First-principles data

amorphous HfO2 with 6.7 OH per 100 Å² of surface, inhibitor layer of ethanethiol (bound by EtSH + OH* → C2H5S* + H2O), 1.19 nm² cell; optB88-vdW//r²SCAN+rVV10 (remark: r2SCAN+rVV10 missed its lab check on layers' densities and losses; one patch of a glass that a learned potential made); reaction energy per newly adsorbed molecule as the surface density rises from 0 to 0.8 molecules/nm² 0.02 eV; reaction energy per newly adsorbed molecule as the surface density rises from 0.8 to 1.7 molecules/nm² -0.01 eV; reaction energy per newly adsorbed molecule as the surface density rises from 1.7 to 2.5 molecules/nm² -0.21 eV; reaction energy per newly adsorbed molecule as the surface density rises from 2.5 to 3.3 molecules/nm² 0.13 eV; reaction energy per newly adsorbed molecule as the surface density rises from 3.3 to 4.2 molecules/nm² 0.52 eV
rutile GeO2 [P42/mnm], N on O's site, charge +2, spin 1/2, about C1 symmetry, nucleus: Ge with 5 O at 1.76 to 2.18 Å and 1 N at 1.86 Å, 1.86 Å from the atom with the most spin; PBEsol on HSE06 geometries (remark: this charge is never the stable one; the isotropic part lacks core polarization); ⁷³Ge Fermi contact hyperfine interaction 11.7 MHz; anisotropic ⁷³Ge hyperfine coupling constant b (A∥ = a + 2b) 0.14 MHz
5-atom tin cluster on the (0001) surface of ruthenium, lowest form found, unreacted with the surface; GGA-PBEsol (remark: the same calculation in r2SCAN+rVV10 missed its lab check; the program warned about an electronic state); E_bind per atom, free-atom reference (positive = stable) 4.97 eV
half-monolayer (2×1) phase of O in triply coordinated sites on Mo(110), Hf atom (bonded to 4 Cl, and to 2 O of the surface) of intact adsorbed HfCl4, coverage 0.89 per nm²; r²SCAN+rVV10 (remark: at best metastable, as a reacted form is lower); shortest Hf–Cl bond 2.33 Å; longest Hf-Cl bond distance 2.57 Å; shortest adsorbate–surface Hf–O distance 2.16 Å; d_max(Hf–O_surf) 2.19 Å; vertical position with respect to the top non-H surface atom prior to adsorption 1.8 Å
amorphous In-Ga-Zn oxide (In:Ga:Zn = 10:1:1), O atom (bonded to 3 In and 1 Zn; 3.04 Å from the defect) at interstitial H (charge -1; as H on metal; nearest metals In at 1.7 Å, In at 2.2 Å, Zn at 2.3 Å, Zn at 3.4 Å and In at 3.5 Å); LAK on r²SCAN geometries (remark: such values missed their lab check; a learned potential made the glass; usually not the lowest form at this charge; includes a lasting rearrangement of the glass); ¹⁷O QCC (C_Q) 1.78 MHz
5-cation-layer free-standing (0001) slab of hexagonal wurtzite GaN (P63mc), bare; r²SCAN+rVV10 (remark: not checked against measurements; it may have no barrier to the lower form; only metastable); mean metal–ligand bond distance ⟨d⟩ in metal layer 1 numbered from the positive polar face 1.922 Å; mean metal–ligand bond distance ⟨d⟩ in metal layer 2 numbered from the positive polar face 1.940 Å; mean metal–ligand bond distance ⟨d⟩ in metal layer 3 numbered from the positive polar face 1.937 Å; mean metal–ligand bond distance ⟨d⟩ in metal layer 4 numbered from the positive polar face 1.930 Å; mean metal–ligand bond distance ⟨d⟩ in metal layer 5 numbered from the positive polar face 1.893 Å
gaseous VBr, name: vanadium monobromide; CCSD(T)//ωB97X-D3(BJ) (remark: not checked against measurements; not a one-electron transition, so may not be a spectrum's first strong band); vertical ionization energy 7.43 eV
amorphous In-Ga oxide (In:Ga = 1:5), Ga atom (neighbours O at 1.88, 1.88, 1.96 and 2.00 Å; nearest metal In at 3.00 Å; 2.04 Å from the defect) at an O vacancy (charge +1; the missing O was bonded to 1 In and 2 Ga; nearest metals In at 2.0 Å, Ga at 2.0 Å, Ga at 3.1 Å, Ga at 3.1 Å and Ga at 3.5 Å); r²SCAN (remark: a learned potential made the glass; this form is never the stable one in HSE06); s-like net spin within the atom's PAW radius 0.052 electrons; α minus β p-electron population in the atom's PAW sphere 0.055 electrons; d spin density integrated over the atom's PAW sphere 0.011 electrons
adsorbed Al(CH3CH(CH2)CH3)Cl2 on the Al-terminated (110) facet of Al3Ti; rev-vdW-DF2; ΔE_ZPE upon adsorption -0.01 eV; q_Bader(ads) -1.11 e; ΔWF on adsorption, 1.4 nm² per adsorbate 0.25 eV; top harmonic vibrational frequency of the adsorbed species 2990 cm⁻¹
β-HTa2, r2SCAN structure, axes a < b < c; PBEsol + Boltzmann transport with a constant mean free path (remark: not checked against measurements); Δρ_⊥/ρ_0 (orbital, averaged over three axes, Bλ = 100 T·nm) 0.48 %; Δρ_⊥/ρ_0 (orbital, averaged over three axes, Bλ = 1000 T·nm) 18 %; longitudinal orbital MR (three-axis average, field × mean free path = 100 T nm) 0.17 %; longitudinal orbital MR (three-axis average, field × mean free path = 1000 T nm) 7.3 %
amorphous InGaZnO4 with a low mass density of 5.24 g cm⁻³, O atom (bonded to 1 Ga and 2 Zn at 1.86 to 1.96 Å), defect-free, quenched sample 3; HSE06 on r²SCAN geometries (remark: such values missed their lab check; a learned potential made the glass); ¹⁷O QCC (C_Q) 4.58 MHz
clean Si(100)-p(2×2) (buckled dimers) + 13.5 F/nm², one impact of a neutral 25 eV Ar atom, incident along the normal, on a line that passes 1.99 Å from F 0.9 Å above the top and 1.23 Å from F 0.2 Å below the top, slab at 0 K, depths below the host's highest atom, negative above it; r²SCAN molecular dynamics (remark: one trajectory, not a mean); slab kinetic energy at 1.2 fs 0.00 eV; slab kinetic energy at 7.1 fs 0.00 eV; slab kinetic energy at 13 fs 0.01 eV; slab kinetic energy at 19 fs 0.10 eV; slab kinetic energy at 25.4 fs 1.17 eV; slab kinetic energy at 28.2 fs 2.83 eV
net deposition reaction MoF6 (g) + 7⁄6 Si3H8 (g) -> MoSi2 (s) + 3⁄2 SiF4 (g) + 14⁄3 H2 (g); RPBE//rev-vdW-DF2 (remark: this method missed its lab check, putting depositions too far uphill); electronic contribution to the reaction energy -7.44 eV; Gibbs reaction energy at 200 °C, all gases at 1 bar each -9.38 eV; Gibbs reaction energy at 300 °C, all gases at 1 bar each -9.74 eV; Gibbs reaction energy at 400 °C, all gases at 1 bar each -10.11 eV
amorphous Si3N4 film surface with NH2 and NH site densities of 4.3 and 4.3 nm⁻², respectively, reaction [C5H7O2]* + Mo(cht)(CO)3 → [C5H7O2]Mo(cht)(CO)2* + CO (Mo(cht)(CO)3 = tricarbonyl(cycloheptatriene)molybdenum) at a full inhibitor layer of acetylacetone (enol) (bound by Hacac + NH2* → C5H7O2* + NH3; 3.4 per nm²), less one molecule per cell,, 1.16 nm² cell; optB88-vdW//r²SCAN+rVV10 (remark: not checked against measurements; an unconfirmed saddle; its edge-sharing tetrahedra may be unusually reactive; one patch of a glass that a learned potential made; the slab has a lower form); E_TS relative to the separated reactants 0.55 eV; activation barrier from the adsorbed state 1.60 eV
tetragonal Al2Cu [I4/mcm, No. 140], V_Cu–Cl complex; r²SCAN (remark: not checked against measurements); base-10 logarithm of the number of vacancies per host atom needed to bind half of the chlorine atoms at 100 °C -11.4; base-10 logarithm of the number of vacancies per host atom needed to bind half of the chlorine atoms at 400 °C -7.0; base-10 logarithm of the number of vacancies per host atom needed to bind half of the chlorine atoms at 800 °C -5.0
amorphous In-Ga-Zn-O (In:Ga:Zn = 1:2:1), In atom (bonded to 5 O; to 6 O without the defect; 2.58 Å from the defect) at an O vacancy holding one H (charge -1; as H on metal; the missing O was bonded to 3 Ga; nearest metals In at 1.6 Å, Zn at 1.7 Å, In at 2.6 Å, Ga at 2.7 Å and Zn at 3.9 Å); LAK on r²SCAN geometries (remark: such values missed their lab check, which had only other elements; a learned potential made the glass; metals trap two of the electrons, and in HSE06 such forms are almost never as stable as charge +1); ¹¹⁵In NMR quadrupolar coupling parameter C_Q 141 MHz
H interstitial in amorphous Ga-Zn-O (Ga:Zn = 1:2), charge -1, with H bonded to Zn at 1.60 Å, Zn at 1.67 Å, and 2.58 Å from the nearest O; r²SCAN (remark: a learned potential made the glass; this method's wavenumbers just missed their lab check); highest harmonic wavenumber of H 1727 cm⁻¹; Bader atomic charge of H -0.41 e
gas-phase dissociative ionization e⁻ + MoCp2F2 → MoCp2F⁺ + F + 2 e⁻; B2GP-PLYP-D3(BJ)//ωB97X-D3(BJ) (remark: not checked against measurements); thermodynamic energy threshold E_thr at 0 K 9.96 eV
monoclinic Ga2O3, F on the O site next to N on the O site, charge +1, spin 1/2, on the O site with 3 Ga at a mean 1.91 Å and the O site with 3 Ga at a mean 1.87 Å, about C1 symmetry, nucleus: Ga with 1 N at 1.93 Å and 4 O at 1.94 to 2.08 Å, 1.93 Å from the atom with the most spin; r²SCAN on HSE06 geometries; local spin population from Voronoi analysis -0.005 electrons
product complex of the gas-phase reaction Si(CH3)3(N(CH3)2) + Si(OCH3)(OSiH3)3 → Si(CH3)3(OCH3) + Si(OSiH3)3(N(CH3)2), singlet; second reactant: a molecular model of a methoxy group; surface modeled: silica; PW6B95-D3(BJ)//ωB97X-D3(BJ) (remark: not checked against measurements); H(298 K) − ΣH(free reactants, 298 K) -38.5 kJ/mol
W–Pb pair (neutral atoms, isolated), lowest electronic state found, relative to the separate atoms; scalar-relativistic r²SCAN (remark: not checked against measurements); potential energy of interaction with the atoms 0.45 Å apart 7973.0 eV; potential energy of interaction with the atoms 0.5 Å apart 5542.1 eV; potential energy of interaction with the atoms 0.6 Å apart 2858.7 eV; potential energy of interaction with the atoms 0.7 Å apart 1592.1 eV; potential energy of interaction with the atoms 0.8 Å apart 927.2 eV; potential energy of interaction with the atoms 0.9 Å apart 559.9 eV
otherwise unpassivated Si(001)-(2×1) with Ge in the topmost layer, reaction Cl* + H* → HCl(g) (recombinative desorption) at neighbouring atoms of two dimers in one row (Ge-Cl and Ge-H), 2.36 nm² cell; HSE06-D3(BJ)//r²SCAN+rVV10 (remark: not checked against measurements); energy change of reaction, final state = separated products 1.71 eV; energy of reaction to the adsorbed products (desorption not included) 1.27 eV; product desorption energy 0.44 eV
SiH3SiH2* → SiH3* + SiH2* on the Si-terminated TiSi(210) surface (b < c < a); harmonic transition-state theory on optB88-vdW//rev-vdW-DF2 (remark: the same calculation in rev-vdW-DF2 missed its lab check on barriers); lg(k_fwd/s⁻¹) at 200 °C 4.2; lg(k_fwd/s⁻¹) at 300 °C 5.8; lg(k_fwd/s⁻¹) at 400 °C 6.9; log10 of the reverse rate constant in s⁻¹ at 300 °C, per site at unit coverages 8.0
Ga-doped wurtzite Al0.67Sc0.33N with Ga on 25% of cation sites, stress-free, one quasi-random Al20Sc16Ga12N48 cell; HSE; ε_⊥^S (static, E ⊥ c) 9.63; static dielectric constant along c at fixed strain 12.69
dissociation of adsorbed CH3N(C)CH2 into adsorbed CH3N(C)CH and H on Co(0001); harmonic transition-state theory on RPBE//rev-vdW-DF2; lg(k_fwd/s⁻¹) at 200 °C 8.0; lg(k_fwd/s⁻¹) at 300 °C 9.0; lg(k_fwd/s⁻¹) at 400 °C 9.7; log10 of the reverse rate constant in s⁻¹ at 300 °C, per site at unit coverages 8.7
V_O–N complex near the a-HfO2/a-In3GaZn2O8 interface, 2.9 Å into the amorphous In3GaZn2O8 from interface 1; r²SCAN (remark: one site in one model; a metastable level in HSE06; the glass itself may hold the carrier; the same calculation in HSE06 missed its lab check); +2/+1 trap level above the valence band edge of amorphous In3GaZn2O8 0.74 eV; +1/0 trap level above the valence band edge of amorphous In3GaZn2O8 0.67 eV; 0/-1 trap level above the valence band edge of amorphous In3GaZn2O8 0.59 eV
amorphous SiO2 with 4.1 OH per 100 Å² of surface, reaction Mo(CO)6 → Mo(CO)5* + CO at a full inhibitor layer of 2,2,6,6-tetramethyl-3,5-heptanedione (enol) (bound by Hthd + OH* → C11H19O2* + H2O; 1.4 per nm²), 1.45 nm² cell; rev-vdW-DF2//r²SCAN+rVV10 (remark: not checked against measurements; one patch of a glass that a learned potential made; the reference layer relaxed to a lower form; the slab has a lower form); final-state energy with products adsorbed, relative to reactants at infinite separation 0.99 eV
Sn(OH)3⁺ + OH + 2e⁻ channel in electron ionization of gas-phase Sn(OH)4; B2GP-PLYP-D3(BJ)//ωB97X-D3(BJ) (remark: not checked against measurements); thermodynamic energy threshold E_thr at 0 K 11.78 eV
Ga–Xe pair (neutral atoms, isolated), lowest electronic state found, relative to the separate atoms; scalar-relativistic LDA (remark: not checked against measurements); potential energy of interaction with the atoms 0.7 Å apart 795.0 eV; potential energy of interaction with the atoms 0.8 Å apart 482.7 eV; potential energy of interaction with the atoms 0.9 Å apart 295.7 eV; potential energy of interaction with the atoms 1 Å apart 186.1 eV; potential energy of interaction with the atoms 1.1 Å apart 121.2 eV; potential energy of interaction with the atoms 1.2 Å apart 81.26 eV
gaseous Ir(MeCp)(CO)2⁻, doublet, anion of: dicarbonyl(methylcyclopentadienyl)iridium; ωB97X-D3(BJ); shortest Ir–C bond length (central atom to ligand) 1.814 Å; largest Ir–C separation between centre and ligand 2.666 Å; C-Ir-C bond angle 98 °; smallest C-Ir-MeCp angle 126 degrees; largest C-Ir-MeCp angle 136 degrees
Pt(110) substrate with a pseudomorphic Re coating; r²SCAN+rVV10 (remark: this method missed its lab check on wetting; the program warned about an electronic state; the slab's magnetism may be an artefact); energy per atom to add ML 1, referenced to strain-free bulk metal (negative if wetting) 0.84 eV; film growth energy per atom for monolayer 2, referenced to the relaxed bulk metal -0.02 eV; film growth energy per atom for monolayer 3, referenced to the relaxed bulk metal -0.25 eV; difference in surface energy between the 1 ML-covered and clean substrate, film atoms referenced to the bulk metal 1.23 J/m2; −E_ads per atom for the first monolayer, relative to free atoms (positive = bound) 7.12 eV; overlayer-to-subsurface energy difference per atom, E_sub − E_surf, for the first ML capped by one substrate layer -0.97 eV
pristine iridium (111) substrate, Ti atom (in I2Ti; bonded to 2 I, and to 4 Ir of the surface) of reacted TiI4 (split into I2Ti (on Ir) and 2 × I (on Ir)), coverage 0.98 per nm²; RPBE ΔSCF on r²SCAN+rVV10 geometries (remark: its lab check passed, but had no case like this; its calibration, in a metal, may not carry over; other products may be lower; less sure for a transition metal in a compound); Ti 2p3/2 core-level binding energy relative to E_F (calibrated against one experimental peak) 454.36 eV